{"formula": "F6 Ni1 Sb1", "sg": "R-3, rhombohedral", "xc": "SCAN", "net magnetization [μB/atom]": 0.1}
{"formula": "Ba1 Fe1 La1 O6 Sn1", "sg": "Pc, monoclinic", "case": "constrained to the SrLaFeSnO6 lattice", "xc": "r2SCAN", "net magnetization [μB/atom]": 0.5}
{"formula": "ScCu2Co", "sg": "P4/mmm", "case": "on the lattice of ScIr2Co", "xc": "vdW-DF2", "net magnetization [μB/atom]": 0.0}
{"formula": "Al6 La1 Mn1", "sg": "P4/mmm, tetragonal", "xc": "SCAN+rVV10", "net magnetization [μB/atom]": 0.4}
{"formula": "Cr1 Cs1 P2 S7", "sg": "C2, monoclinic", "xc": "PBEsol+SOC", "net magnetization [μB/atom]": 0.3}
{"formula": "face-centered cubic nickel", "experiment": "saturation moment per atom = 0.62 μB (fcc)", "xc": "LDA", "net magnetization [μB/atom]": 0.6}
{"formula": "Cr1 Hg1 O2", "sg": "R-3m, rhombohedral", "case": "constrained to the CrZnO2 lattice", "xc": "PBEsol", "net magnetization [μB/atom]": 0.6}
{"formula": "Ge1 Ni6 Pt1", "sg": "P-6m2, hexagonal", "case": "FM spin arrangement", "xc": "LDA", "net magnetization [μB/atom]": 0.1}